Computed values

| compound | space group | case | method | remark | result | observed |
|---|---|---|---|---|---|---|
| Y2ZnN | Cmcm | - | vdW-DF | - | density of states N(E) averaged over approximately EF ± 0.2 eV 0.471 states/eV per atom | - |
| Sr2Li2CoO2Se2 | I4/mmm | - | DFT-PBEsol | - | density of states N(E) averaged over approximately EF ± 0.2 eV 0.365 states/eV per atom; spin polarisation near the Fermi level -80.54 %; maximum local spin moment 1.939 Bohr magnetons | - |
| V2IrRh | Cmmm | shear strain of +1.8% between the [100] and [001] directions | v2-sregTM | - | density of states N(E) averaged over approximately EF ± 0.2 eV 0.614 states/eV per atom | - |
| FeCoPtPd | Pmmm | - | PBEsol+SOC | - | density of states N(E) averaged over approximately EF ± 0.2 eV 0.747 states/eV per atom; maximum local spin moment 2.970 Bohr magnetons; maximum absolute site-resolved orbital moment m_orb 0.091 Bohr magnetons | - |
| LiScPdNi | F-43m | on the lattice of MgScPdNi | DFT-PBEsol | - | density of states N(E) averaged over approximately EF ± 0.2 eV 0.537 states/eV per atom; average band velocity magnitude at EF 4.697 10⁵ m/s; maximum local spin moment 0.000 Bohr magnetons | - |
| L12 Fe3Ga | - | [111] axis strained uniaxially by -1.5% | r2SCAN+rVV10 | - | density of states N(E) averaged over approximately EF ± 0.2 eV 0.383 states/eV per atom; average band velocity magnitude at EF 3.535 10⁵ m/s; spin polarisation near the Fermi level -48.23 %; maximum local spin moment 2.528 Bohr magnetons; E_strain 2.873 meV per atom; uniaxial stress (tension positive) -5.103 GPa | unstrained Fe3Ga (Fm-3m): ordered moment = 2.18 μB (for Fe, 298 K, site D) |
| Ti6SnBi2 | P-62m | constrained to the Zr6SnBi2 lattice | AM05 | - | density of states N(E) averaged over approximately EF ± 0.2 eV 1.208 states/eV per atom | - |
| Co2Ag2Cu3 | I4mm | - | DFT-PBEsol | - | density of states N(E) averaged over approximately EF ± 0.2 eV 0.883 states/eV per atom; spin polarisation near the Fermi level -67.83 %; maximum local spin moment 1.781 Bohr magnetons | - |
| SrNi3B | Imma | - | PBEsol+SOC | - | density of states N(E) averaged over approximately EF ± 0.2 eV 0.445 states/eV per atom | - |
| RuNiAl | P3m1 | - | DFT-PBEsol | - | density of states N(E) averaged over approximately EF ± 0.2 eV 1.081 states/eV per atom; spin polarisation near the Fermi level -3.84 %; maximum local spin moment 0.067 Bohr magnetons; G_VRH 97.61 GPa; VRH Young's modulus 250.7 GPa; stiffness matrix element C11 337.9 GPa | - |
| MgRh6Pt | C2/m | - | DFT (r2SCAN) | doubtful: the average over energy may be far from the value at the Fermi level itself, and can even change the other way | density of states N(E) averaged over approximately EF ± 0.2 eV 1.104 states/eV per atom | - |
| WNi3 | P4/mmm | - | DFT (LDA) | - | density of states N(E) averaged over approximately EF ± 0.2 eV 1.392 states/eV per atom; average band velocity magnitude at EF 2.439 10⁵ m/s | - |
| Ba3Ni | Cmmm | - | DFT (r2SCAN) | - | density of states N(E) averaged over approximately EF ± 0.2 eV 0.777 states/eV per atom; average band velocity magnitude at EF 3.051 10⁵ m/s | - |
| Mg6Co2Ag | P-3m1 | - | DFT (LDA) | - | density of states N(E) averaged over approximately EF ± 0.2 eV 0.684 states/eV per atom; spin polarisation near the Fermi level -9.11 %; maximum local spin moment 0.425 Bohr magnetons | - |
| YPt3Ge | P4mm | - | DFT-PBEsol | - | density of states N(E) averaged over approximately EF ± 0.2 eV 0.401 states/eV per atom; G_VRH 53.05 GPa; VRH Young's modulus 140.9 GPa; stiffness matrix element C11 217.3 GPa; stiffness matrix element C12 106.4 GPa; stiffness matrix element C13 94.00 GPa | - |
| Sn2C3 | Imma | - | r2SCAN+D3(BJ)-ATM | doubtful: the k-mesh, or the interpolation on it, may be too coarse | density of states N(E) averaged over approximately EF ± 0.2 eV 0.324 states/eV per atom | - |
| Ta2Pd | I4/mcm | constrained to the Ta2Ni lattice | DFT (LDA) | - | density of states N(E) averaged over approximately EF ± 0.2 eV 0.928 states/eV per atom | - |
| NiCu3Al | I4mm | external pressure of 7.5 GPa | SG4 | - | density of states N(E) averaged over approximately EF ± 0.2 eV 0.422 states/eV per atom | - |
| Nb2Mo5 | I4/mmm | [110] axis strained uniaxially by +0.8% | SG4 | - | density of states N(E) averaged over approximately EF ± 0.2 eV 0.539 states/eV per atom | - |
| Fe4IrRhSi2 | P-4m2 | - | DFT-PBEsol | - | density of states N(E) averaged over approximately EF ± 0.2 eV 0.487 states/eV per atom; spin polarisation near the Fermi level -8.89 %; maximum local spin moment 2.761 Bohr magnetons; atomic orbital magnetic moment (most magnetic element) 0.040 Bohr magnetons | - |
| Nb2AlN | P63/mmc | under biaxial strain of +2.4% in the (10-10) plane | WC | - | density of states N(E) averaged over approximately EF ± 0.2 eV 0.297 states/eV per atom | - |
| Cu3S2Se | R3m | - | hybrid DFT (HSE06) | - | density of states N(E) averaged over approximately EF ± 0.2 eV 0.591 states/eV per atom; G_VRH 9.81 GPa; VRH Young's modulus 28.23 GPa; stiffness matrix element C11 80.51 GPa; stiffness matrix element C12 70.71 GPa; stiffness matrix element C13 72.58 GPa | - |
| CoNi5Si3 | I-4m2 | constrained to the CoPt5Si3 lattice | DFT (LDA) | - | density of states N(E) averaged over approximately EF ± 0.2 eV 0.622 states/eV per atom | - |
| CaFe2B2 | I4/mmm | at 2 GPa | DFT-PBEsol | - | density of states N(E) averaged over approximately EF ± 0.2 eV 0.639 states/eV per atom; spin polarisation near the Fermi level -40.97 %; maximum local spin moment 0.866 Bohr magnetons | - |
| SrIrNi | Imma | [100] axis strained uniaxially by -0.8% | DFT (r2SCAN) | - | density of states N(E) averaged over approximately EF ± 0.2 eV 0.658 states/eV per atom; E_strain 0.377 meV per atom; uniaxial stress (tension positive) -1.172 GPa | - |
| Sc2NiAg | P4/mmm | - | vdW-DF-cx | - | density of states N(E) averaged over approximately EF ± 0.2 eV 0.733 states/eV per atom; average band velocity magnitude at EF 4.834 10⁵ m/s | - |
| ordered Al0.5Ga0.5 | R-3m | under biaxial strain of -1% in the (0001) plane | OFR2 | - | density of states N(E) averaged over approximately EF ± 0.2 eV 0.390 states/eV per atom; average band velocity magnitude at EF 14.07 10⁵ m/s | - |
| Ga3PAs2 | Immm | constrained to the In3PAs2 lattice | DFT (LDA) | - | density of states N(E) averaged over approximately EF ± 0.2 eV 0.632 states/eV per atom | - |
| La2AgGa | Fm-3m | constrained to the La2AgSi lattice | WC | - | density of states N(E) averaged over approximately EF ± 0.2 eV 1.115 states/eV per atom; average band velocity magnitude at EF 2.786 10⁵ m/s | - |
| Cd8Al | I4/mmm | - | DFT-PBEsol | - | density of states N(E) averaged over approximately EF ± 0.2 eV 0.326 states/eV per atom | - |
| WMo2Te6 | C2/m | - | hybrid DFT (HSE06) | - | density of states N(E) averaged over approximately EF ± 0.2 eV 0.407 states/eV per atom | - |
| Ti6Y2N | P-3m1 | external pressure of 4.5 GPa | DFT (LDA) | - | density of states N(E) averaged over approximately EF ± 0.2 eV 1.169 states/eV per atom | - |